First-principles data

## silicon-I, As_Si–Siᵢ center, spin-polarized, total moment 0 μB at charge state +3 and 1 μB at charge state +2
DFT-r2SCAN results
remark: one charge is never the lowest (negative U); the pair isn't bound at some charges; the carrier changes its orbital on the way; one charge would lose its carrier to a band; such barriers missed their lab check, and real ones can be far lower
Marcus barrier height for electron trapping at the defect with charge +3: 0.25 eV
height of the crossing point above the initial-state minimum in the configuration coordinate diagram, hole capture at q = +2: 0.09 eV
hole capture barrier from Marcus theory (initial charge state +2): 0.08 eV

## amorphous In2O3, one H2 molecule, at one cell's bottleneck, in a ring of 4 In and 4 O atoms, centred 1.42 Å from the nearest atom of the undisturbed glass, closest contact H to O 1.79 Å
transition-state theory on r2SCAN+rVV10 results
remark: not checked against measurements; a learned potential made the glass; for the intact gas, which may also react with the glass; uncertain by an order of magnitude or more; a real film may be far more permeable
base-10 logarithm of the gas permeability of that cell in mol/(m·s·Pa) at 25 °C in the dilute limit: -47.6
base-10 logarithm of the gas permeability of that cell in mol/(m·s·Pa) at 200 °C in the dilute limit: -35.0
base-10 logarithm of the gas permeability of that cell in mol/(m·s·Pa) at 400 °C in the dilute limit: -28.6

## MgZnO₂:Ce (space group Pmc2₁) with Ce substituting 6.25% of Zn, [Ce_Zn] = 1.3×10²¹ cm⁻³, neutral dopants arranged periodically in an ordered alloy, fixed undoped r2SCAN cell, without spin-orbit interaction
HSE06 on r2SCAN geometries results
remark: not checked against measurements
mean energy of the minority-spin Ce f level in the conduction band (above the valence band edge): 7.26 eV
bottom of the minority-spin Ce f level in the conduction band (above the valence band edge): 7.06 eV
top of the minority-spin Ce f level in the conduction band (above the valence band edge): 7.40 eV
filling of the minority-spin Ce f level in the conduction band: 0.0 %
share on Ce of the minority-spin Ce f level in the conduction band: 56 %

## a-GaZnO (Ga:Zn = 1:2), O atom (bonded to 2 Ga and 1 Zn; 2.87 Å from the defect) at interstitial H (charge -1; as a hydroxyl; nearest metals Zn at 2.5 Å, Ga at 2.5 Å, Zn at 2.6 Å, Zn at 2.7 Å and Zn at 3.0 Å)
LAK on r2SCAN geometries results
remark: such values missed their lab check; a learned potential made the glass; metals trap two of the electrons, and in HSE06 such forms are almost never as stable as charge +1; includes a lasting rearrangement of the glass
nuclear quadrupole coupling constant C_Q of ¹⁷O: 4.85 MHz

## a single Bi adatom on a free monolayer of MoS2, with one top S in 16 missing, unreacted with the surface
DFT-PBEsol results
remark: the same calculation in r2SCAN+rVV10 missed its lab check
adatom adsorption energy vs. free atom, sign chosen so that positive means bound: 3.41 eV

## NbF₅ on the CH₃-modified NbSi₂(101̄2) slab (silicon termination, initial CH₃ surface density 6.5 per nm²), supercell area of 1.53 nm²
r2SCAN+rVV10//rev-vdW-DF2 results
remark: the same calculation in rev-vdW-DF2 missed its lab check on clean surfaces; the surface itself rearranges; an adsorbed state may be short-lived; may include a further rebuilding of the surface
E_ads (negative if bound): -0.55 eV

## Si–Si cleavage step in silicon wet etching by aqueous OH⁻ with N(CH₃)₄⁺ (cluster model SiH(SiH₃)F-SiH₃), associative reaction path, 1 M etchant as a preformed complex, 3 added explicit waters
ωB97M-V/C-PCM//B3LYP-D4 results
remark: this method missed its lab check
Gibbs free energy barrier at 25 °C (largest rise from the reactants or any preceding minimum): 34.2 kJ mol⁻¹
log₁₀(k_TST/s⁻¹) per bond (25 °C, [preassociated etchant] = 1 M): 6.8

## (2×1)-reconstructed Si₀.₅Ge₀.₅(100) surface with each dimer atom terminated by one hydrogen atom, etch step (*Ge)(*Si)GeF2 + HF(g) + H2O(g) → (*Si)GeF3 + *GeH + H2O(g) (HF breaking the Ge-Ge back bond, with H2O as the proton's relay; once the site has reacted with 1 HF), the Ge whose 2.42 Å bond is severed, initially bonded to F (1.75, 1.77 Å), Si (2.39 Å) and Ge (2.42 Å), simulation cell of 1.22 nm²
HSE06-D3(BJ)//r2SCAN+rVV10 with a ωB97M-V cluster correction results
remark: not checked against measurements; one random arrangement of the alloy
simultaneous adsorption energy of both reactant molecules (below zero when bound): -0.89 eV
overall reaction energy (isolated reactants to isolated products): -0.02 eV
reaction energy ΔE_r (free reactants to adsorbed products, desorption excluded): -0.36 eV
desorption energy of the gas-phase product: 0.34 eV